First-principles data

Crystal, Symmetry, Case, Theory, Remark, Result, experiment
Ga5In3As7Sb, P1, -, HSE06, -, computed largest energy gap near the Fermi level 0.313 eV; computed energy separation between the highest filled and lowest empty states 0.313 eV, -
ordered inverse spinel zinc orthotitanate, -, -, vdW-DF2, -, computed largest energy gap near the Fermi level 2.447 eV; computed energy separation between the highest filled and lowest empty states 2.447 eV, "Zn2TiO4 (cubic inverse spinel, Fd-3m): optical gap 3.56 eV (direct Tauc plot, phase assigned within multiphase powder, diffuse reflectance Tauc plot)"
chalcopyrite copper aluminium diselenide, -, "substitutional tellurium on the aluminum site, sublattice concentration 1/8", HSE06, "doubtful: the run may have ended in a false, metastable or unconverged electronic or spin state", computed largest energy gap near the Fermi level 0.846 eV; computed energy separation between the highest filled and lowest empty states 0.000 eV; total spin magnetic moment of the cell 0.000 μB; maximum spin magnetic moment on a single atom 0.000 μB, undoped CuAlSe2 (I-42d): band gap 2.7 eV
Mg3ZnSi2O8, R-3m, -, r2SCAN, -, computed largest energy gap near the Fermi level 4.563 eV; computed energy separation between the highest filled and lowest empty states 4.563 eV, -